With DFT-r2SCAN, we obtain for C on Si's site next to N on C's site in 4H-SiC [P63mc] (4H polytype, charge -1, Cs symmetry, atom: the defect's C, with 3 C as neighbours) a maximum eigenvalue of the atom's 3×3 on-site Hessian block (all other atoms frozen) of 25.0 eV/Å², an on-site force constant along the intermediate principal axis (all other atoms fixed) of 24.7 eV/Å² and an on-site force constant along the softest direction (all other atoms fixed) of 9.59 eV/Å².
Calculations on a C-on-N substitution paired with a Ti-on-Al substitution in wurtzite aluminium nitride [No. 186] (charge 0, C3v symmetry, atom: the defect's C, with 1 Ti and 3 Al as neighbours) with DFT-r2SCAN yield a maximum eigenvalue of the atom's 3×3 on-site Hessian block (all other atoms frozen) of 25.9 eV/Å², an on-site force constant along the intermediate principal axis (all other atoms fixed) of 21.9 eV/Å² and an on-site force constant along the softest direction (all other atoms fixed) of 21.8 eV/Å².
Calculations on Si on Hf's site next to Ta on Hf's site in HfO2 [Pca21] (charge -1, C1 symmetry, atom: the defect's Si, with 3 O as neighbours) with DFT-r2SCAN yield a maximum eigenvalue of the atom's 3×3 on-site Hessian block (all other atoms frozen) of 20.2 eV/Å², an on-site force constant along the intermediate principal axis (all other atoms fixed) of 16.0 eV/Å² and an on-site force constant along the softest direction (all other atoms fixed) of 13.4 eV/Å².
With DFT-r2SCAN, we obtain for Au on a lattice site paired with Li in an interstitial position in diamond cubic elemental silicon [No. 227] (charge 0, C3v symmetry, atom: the defect's Li, with 9 Si and 1 Au as neighbours) (remark: the ground state's spin is unsure) a maximum eigenvalue of the atom's 3×3 on-site Hessian block (all other atoms frozen) of 4.99 eV/Å², an on-site force constant along the intermediate principal axis (all other atoms fixed) of 3.94 eV/Å² and an on-site force constant along the softest direction (all other atoms fixed) of 3.93 eV/Å².
Calculations on a Na-on-Ca substitution paired with an O-on-F substitution in cubic CaF2 (calcium difluoride) [No. 225] (charge +2, Cs symmetry, atom: the defect's O, with 3 F and 1 Na as neighbours) with DFT-r2SCAN (remark: the structure may be metastable in r2SCAN; the structure changed as it relaxed) yield a maximum eigenvalue of the atom's 3×3 on-site Hessian block (all other atoms frozen) of 27.1 eV/Å², an on-site force constant along the intermediate principal axis (all other atoms fixed) of 11.4 eV/Å² and an on-site force constant along the softest direction (all other atoms fixed) of 7.28 eV/Å².
Calculations on a C-on-P substitution paired with a Cd-on-In substitution in zinc-blende indium monophosphide (charge -1, C3v symmetry, atom: the defect's C, with 3 In and 1 Cd as neighbours) with DFT-r2SCAN (remark: a nearby empty level may soften the modes too much; may depend on the cell's size and k-points) yield a maximum eigenvalue of the atom's 3×3 on-site Hessian block (all other atoms frozen) of 11.9 eV/Å², an on-site force constant along the intermediate principal axis (all other atoms fixed) of 11.9 eV/Å² and an on-site force constant along the softest direction (all other atoms fixed) of 4.41 eV/Å².
Calculations on a S antisite on the Zn site in cubic zinc(II) sulfide (charge +1, Cs but nearly C2v symmetry, atom: the defect's S, with 2 S as neighbours) with DFT-r2SCAN yield a maximum eigenvalue of the atom's 3×3 on-site Hessian block (all other atoms frozen) of 10.8 eV/Å², an on-site force constant along the intermediate principal axis (all other atoms fixed) of 8.61 eV/Å² and an on-site force constant along the softest direction (all other atoms fixed) of 0.55 eV/Å².
Calculations on a B-on-Ga substitution paired with Be in an interstitial position in wurtzite gallium mononitride [No. 186] (charge +2, Cs symmetry, atom: the defect's Be, with 4 N, 1 B and 3 Ga as neighbours) with DFT-r2SCAN yield a maximum eigenvalue of the atom's 3×3 on-site Hessian block (all other atoms frozen) of 17.9 eV/Å², an on-site force constant along the intermediate principal axis (all other atoms fixed) of 14.5 eV/Å² and an on-site force constant along the softest direction (all other atoms fixed) of 6.07 eV/Å².